Q: What does r²SCAN+D3(BJ) give for a 2D sheet of GaInSe₃ [P2₁/m] (2 layers)?
A: The effective mass of electrons is 0.31 m_e.